corundum-type indium oxide (R$\bar{3}$c, #167), Li-for-In substitution, Li doping level: 3.57% by r2SCAN meta-GGA -> M$_{tot}$ per cell 2 μB, max. atomic spin moment m$_s$ 0.211 μB
GaHS (P1, #1), P-for-S substitution (site 1 of 2), substituted fraction x = 1/8 by DFT-LDA (remark: doubtful: the moment doesn't fit the electron count, so bands are partly filled on this k-mesh) -> M$_{tot}$ per cell 0.886 μB, max. atomic spin moment m$_s$ 0.164 μB
Al$_4$AsP$_2$Sb (Amm2, #38), neutral vacancy on the As sublattice, 32-atom supercell by PBEsol+D3(BJ) (remark: doubtful: the moment doesn't fit the electron count, so bands are partly filled on this k-mesh) -> M$_{tot}$ per cell 0.553 μB, max. atomic spin moment m$_s$ 0.027 μB
K$_2$NbO$_6$Ta (Cm, #8), neutral vacancy on the K sublattice (site 1 of 2), 30-atom supercell by SOGGA (remark: doubtful) -> M$_{tot}$ per cell 0.387 μB, max. atomic spin moment m$_s$ 0.029 μB
Ca2VN3 (Cmc21), C substituting for N (4-fold site), 1 in 18 by r2SCAN meta-GGA -> M$_{tot}$ per cell 1 μB, max. atomic spin moment m$_s$ 0.381 μB
Cr$_3$InMg$_2$S$_8$ (R$\bar{3}$m, #166), Cu-for-Mg substitution, substituted fraction x = 1/4 by DFT (PBEsol) (remark: not the ground state) -> M$_{tot}$ per cell 17 μB, max. atomic spin moment m$_s$ 2.715 μB
Cr$_2$O$_8$SrY (I$\bar{4}$m2, #119), Co-for-Cr substitution (site 2 of 2), substituted fraction x = 1/6 by HSE06 hybrid DFT (remark: doubtful: the run may have ended in a false, metastable or unconverged electronic or spin state) -> M$_{tot}$ per cell 0.000 μB, max. atomic spin moment m$_s$ 1.045 μB
LaSe2 (Pma2), Sb substituting for Se (site 4 of 4), 1 in 16 by PBEsol+D3 (remark: doubtful) -> M$_{tot}$ per cell 0.000 μB, max. atomic spin moment m$_s$ 0.000 μB
wolframite-type gallium tantalate (P2/c, #13), Pt-for-Ga substitution, Pt doping level: 25% by AK13 -> M$_{tot}$ per cell 1.001 μB, max. atomic spin moment m$_s$ 0.607 μB
Ca$_2$Cl$_2$Te (P$\bar{3}$m1, #164), Sb-for-Te substitution, substituted fraction x = 1/6 by rVV10 (remark: doubtful: the moment doesn't fit the electron count, so bands are partly filled on this k-mesh) -> M$_{tot}$ per cell 0.556 μB, max. atomic spin moment m$_s$ 0.123 μB
zircon-type bismuth vanadate, Cr-for-vanadium substitution, substituted fraction x = 1/6 by optB88-vdW -> M$_{tot}$ per cell 1 μB, max. atomic spin moment m$_s$ 0.779 μB
Mg2SiTe4 (I-42m), Bi substituting for Si, 1 in 8 by r²SCAN+D3(BJ)-ATM -> M$_{tot}$ per cell 1 μB, max. atomic spin moment m$_s$ 0.139 μB
Cs3MoO3F3 (R3), Nb substituting for Mo, 1 in 4 by r2SCAN meta-GGA -> M$_{tot}$ per cell 1 μB, max. atomic spin moment m$_s$ 0.338 μB
cubic pyrochlore calcium pyroniobate, Er-for-Nb substitution, substituted fraction x = 1/8 by DFT (PBEsol) -> M$_{tot}$ per cell 5 μB, max. atomic spin moment m$_s$ 3.098 μB
ScNiF5 (C2/c), neutral Ni vacancy, 28-atom cell by DFT (PBEsol) (remark: not the ground state; doubtful: the run may have ended in a false, metastable or unconverged electronic or spin state) -> M$_{tot}$ per cell 4.002 μB, max. atomic spin moment m$_s$ 1.567 μB
stannite copper zinc germanium sulfide (I$\bar{4}$2m, #121), Mo-for-Zn substitution, substituted fraction x = 1/5 by r²SCAN+rVV10 -> M$_{tot}$ per cell 2 μB, max. atomic spin moment m$_s$ 1.036 μB
wurtzite indium arsenide, Bi-for-In substitution, substituted fraction x = 1/18 by HSE06 hybrid DFT (remark: doubtful) -> M$_{tot}$ per cell 0.000 μB
delafossite copper gallium oxide (R$\bar{3}$m, #166), Mo-for-Ga substitution, Mo doping level: 14.3% by AM05 -> M$_{tot}$ per cell 3 μB, max. atomic spin moment m$_s$ 2.339 μB
AlInN$_8$Sc$_6$ (P$\bar{4}$2m, #111), neutral vacancy on the Sc sublattice (site 2 of 3), 32-atom supercell by LAK -> M$_{tot}$ per cell 1 μB, max. atomic spin moment m$_s$ 0.162 μB
elpasolite Cl$_6$Cs$_2$NaU, Se-for-Cl substitution, Se doping level: 16.7% by PBEsol+SOC (remark: doubtful: the moment doesn't fit the electron count, so bands are partly filled on this k-mesh) -> M$_{tot}$ per cell 1.562 μB, max. atomic spin moment m$_s$ 1.629 μB, maximum on-site orbital magnetic moment (absolute value) 3.826 μB
InN$_6$Sc$_3$Y$_2$ (Pm, #6), neutral vacancy on the Sc sublattice (site 1 of 3), 24-atom supercell by r2SCAN meta-GGA (remark: doubtful: the moment doesn't fit the electron count, so bands are partly filled on this k-mesh) -> M$_{tot}$ per cell 2.495 μB, max. atomic spin moment m$_s$ 0.445 μB
As$_2$Cs$_4$Zn (R$\bar{3}$m, #166), neutral vacancy on the Cs sublattice (4-fold site), 28-atom supercell by BLYP (remark: doubtful) -> M$_{tot}$ per cell 0.002 μB, max. atomic spin moment m$_s$ 0.000 μB
Sr2CaMoO6 (P21/c), Ag substituting for Ca, 1 in 4 by r²SCAN+rVV10 -> M$_{tot}$ per cell 1 μB, max. atomic spin moment m$_s$ 0.448 μB
tellurium dioxide (TeO$_2$) (P2$_1$2$_1$2$_1$, #19), Ni-for-Te substitution, Ni doping level: 12.5% by PBEsol+U -> M$_{tot}$ per cell 2 μB, max. atomic spin moment m$_s$ 1.801 μB